Computed values

| Formula | Space group | Theory | Remark | Mixing energy relative to MgZn3Te4 and MgCd3Te4 in the Amm2 structure [meV atom⁻¹] |
|---|---|---|---|---|
| ordered Mg0.25Zn0.5Cd0.25Te | Pm | HSE06 | doubtful: it includes the strain energy of another functional's geometry | 8.805 |